Within r2SCAN+rVV10, a (001)-oriented surface of Bi$_{4}$Cu$_{8}$O$_{4}$S$_{7}$ (space group P2/m) is found to have a surface energy of 0.20 J/m².
Within r2SCAN meta-GGA, the (30-31) surface of ThFe5 (space group P6/mmm) is found to have a surface energy of 2.02 J/m².
Within r2SCAN meta-GGA, a (112)-oriented surface of Zr$_{2}$Cu$_{3}$ (space group I4/mmm) (remark: perhaps lowered by a distortion) is found to have a surface energy of 1.76 J/m².
A (131)-oriented surface of PdPtHg$_{2}$ (space group Cmcm) was studied in r2SCAN meta-GGA, where its surface energy equals 0.68 J/m².
A (11$\bar{2}$4)-oriented surface of BeWO$_{4}$ (space group P6$_{4}$22) was studied in r2SCAN meta-GGA (remark: perhaps lowered by a distortion), where its surface energy equals 0.50 J/m².
The (10-12) surface of Zr4W3Mo3Si2 (space group P-6m2) was studied in r2SCAN meta-GGA, where its surface energy equals 2.58 J/m².
The (1-10) surface of Zn9In(CN2)10 (space group P1) was studied in r2SCAN meta-GGA, where its surface energy equals 0.40 J/m².
Within r2SCAN meta-GGA, a (001)-oriented surface of YRu$_{2}$Si$_{2}$ (space group I4/mmm) is found to have a surface energy of 1.63 J/m².